H-covered Si(001)-2×1, strained by −1.5% in its plane, neutral S atom on Si's site, 2.29 nm² cell by RPBE//r2SCAN+rVV10 (remark: r2SCAN+rVV10 missed its lab check; includes a rearrangement of the surface) → ΔE(9→top), negative when favorable -0.46 eV, segregation energy from the ninth to the third atomic layer (under a dimer row), negative if favourable -0.40 eV